Calculated properties

CoNi4 intermetallic (space group I4/mmm)
functional: DFT (LDA)
average volume per atom: 10.0 Å^3/atom

MnFeZrGe2 (manganese iron zirconium germanide) (space group I-4m2)
functional: DFT-PBEsol
average DOS within approximately ±0.2 eV of the Fermi level: 0.645 states/eV per atom
degree of spin polarisation around E_F: -28.93 %
maximum spin magnetic moment on a single atom: 2.332 Bohr magnetons

GeSi4Sn (space group P-3m1)
functional: MS1
formation energy from the elements: 0.12 eV/atom

SrBi2O4 (space group C2/m), -3% biaxial strain in the (100) plane, other dimensions held
functional: r2SCAN+D3(BJ)
strain energy E_s: 12.48 meV/atom
average in-plane stress (tensile positive): -3.659 GPa

Cs2ThBr6 (cesium thorium bromide) (space group Fm-3m), in the unit cell of Cs2ThI6
functional: DD-RSH-CAM
theoretical band-gap energy: 7.49 eV

Pb2Mg3SnS6 (lead magnesium tin sulfide) (space group P3m1)
functional: DFT-PBEsol
remark: doubtful
unit cell dimension c: 19.51 Å

YTiTa2O8 (yttrium titanium tantalum oxide) (space group P2)
functional: DFT (LDA)
remark: doubtful: it includes the strain energy of another functional's geometry
formation energy from the elements: -3.37 eV/atom

SbGaF6 (space group R-3)
functional: DFT-PBEsol
formation energy from the elements: -2.45 eV/atom

Cu5Rh7 intermetallic (space group P3m1)
functional: PBEsol+DMFT
theoretical band-gap energy: 0.00 eV

Y2AsTe (space group R-3m)
functional: hybrid DFT (HSE06)
formation energy from the elements: -1.76 eV/atom

Li2HfZr3N6 (lithium hafnium zirconium nitride) (space group Cm), at p = 4 GPa
functional: hybrid DFT (HSE06)
theoretical band-gap energy: 2.77 eV

MnIrO4 (space group P2/m), +2% biaxial strain in the (100) plane
functional: rVV10
net magnetization: 0.36 μB/atom

Hg5Se4SnTe2 (space group Pmm2)
functional: DFT-PBEsol
formation energy from the elements: 0.00 eV/atom

Ag3As2O8Sc (space group C2/m), (100) biaxial strain, ε_∥ = +2.4%, ε_⊥ = 0
functional: DFT (r2SCAN)
electron effective mass m*: 0.38 m₀

AuBSe2 (space group I-42d)
functional: DFT-PBEsol
calculated density: 8.171 g/cm3
avg. NN distance r_NN: 2.208 Å
length of lattice vector a: 5.572 Å
unit cell dimension c: 9.574 Å
mean bond length between the Au site and its 4 nearest neighbours: 2.565 Å

HfTe3 (hafnium telluride) (space group Cmcm)
functional: r2SCAN+D3(BJ)
average DOS within approximately ±0.2 eV of the Fermi level: 0.250 states/eV per atom

O6SbSrV (space group P-1), P-1 ordered phase, 67% dissimilar pairs
functional: PET-OMat-S (machine-learned potential)
shear modulus (VRH average): 43.25 GPa
VRH-averaged elastic modulus E: 111.5 GPa
ω_max(Γ) of the simulation cell: 853.1 1/cm
configurational energy (Cm ordering taken as zero): -1.038 meV/atom
Voigt-Reuss-Hill Poisson ratio ν_VRH: 0.289
longitudinal wave velocity of the polycrystalline aggregate: 5.678 km s⁻¹

Cd2NF (space group Fd-3m)
functional: DFT-PBEsol
formation energy from the elements: -0.45 eV/atom

PtSSe3Sn (space group Cm)
functional: LMBJ
theoretical band-gap energy: 1.17 eV

ZnZrPd2 (space group P63/mmc)
functional: PET-OMAD-S (machine-learned potential)
elastic constant C44: 31.33 GPa
Voigt-Reuss-Hill Poisson ratio ν_VRH: 0.367
longitudinal wave velocity of the polycrystalline aggregate: 4.642 km s⁻¹
transverse elastic wave velocity in the polycrystal: 2.130 km s⁻¹
θ_D from elastic constants: 280.1 K

MgRuPtIn (space group P4/mmm)
functional: DFT (r2SCAN)
average volume per atom: 16.2 Å^3/atom

cubic N4Si3, -0.8% strain applied along the [110] axis
functional: r2SCAN0
theoretical band-gap energy: 5.87 eV
measured: unstrained N4Si3 (γ, spinel, Fd-3m): band gap = 5.05 eV (direct)

Ta5W3 intermetallic (space group P4/mmm), -1.6% strain applied along the [001] axis
functional: DFT (r2SCAN)
length of lattice vector a: 3.268 Å
unit cell dimension c: 12.82 Å
calculated density: 17.66 g/cm3
avg. NN distance r_NN: 2.781 Å
shortest Ta–X distance (X in the first shell): 2.769 Å
longest Ta–neighbour distance in the first coordination sphere: 3.279 Å

Cl3Li3MoO3 (space group R3)
functional: DD-r2SCANH
theoretical direct gap E_g,dir: 5.263 eV